Simulation summary

formula, case, theory, remark, result
monatomic hydrogen adsorbed on the (211) facet of Ir after adsorption of ethyl-Cp groups to an areal density of 1.6 nm⁻², surface cell area 1.82 nm², rev-vdW-DF2, this method missed its lab check on clean surfaces, ΔEf (vs. H2(g)) -0.77 eV
CH2C(O)CHCC adsorbed on Al/Ru-terminated RuAl(110), -, optB88-vdW//rev-vdW-DF2, the same calculation in rev-vdW-DF2 missed its lab check, "formation energy taking CH4(g), H2O(g) and H2(g) as reference states 5.31 eV"